{"compound": "SrKTlO2", "space_group": "C2/m", "method": "rVV10", "mean Tl–neighbor distance (3 nearest neighbors) [Å]": 2.487, "mean K–neighbor distance (3 nearest neighbors) [Å]": 2.716}